DFT results

* a-InGaZnO₄ cooled at a rate of 270 × 10¹² K/s, O atom (bonded to 2 In and 1 Zn; to 2 In, 1 Ga and 1 Zn without the defect; 2.49 Å from the defect) at an O vacancy holding one H (charge +1; as H on metal; the missing O was bonded to 1 In and 2 Ga; nearest metals Ga at 1.8 Å, Ga at 2.0 Å, In at 2.5 Å, In at 3.2 Å and Zn at 3.2 Å): LAK on r²SCAN geometries (remark: such values missed their lab check; a learned potential made the glass; includes a lasting rearrangement of the glass) ¹⁷O C_Q 5.38 MHz
* am-SiO₂ with a surface OH concentration of 4.1 per nm², Cl atom (in Cl2MoO; bonded to Mo; accepting an H bond from O; one of 2 alike) of the adsorbed product of the step O-H* + O-MoOCl3* → (O)2MoOCl2* + HCl (earlier: MoOCl4 binds at O-H and loses Cl as HCl), adsorbed at a surface density of 0.69 × 10¹⁴ per cm²: r²SCAN ΔSCF on r²SCAN+rVV10 geometries (remark: its lab check passed, but had no case like this; one small patch, and a learned potential made the glass; the surface is metastable, as it has a lower form; the product may have lower forms) BE(Cl 2p3/2) relative to E_vac of the surface prior to adsorption (single-line experimental calibration) 205.00 eV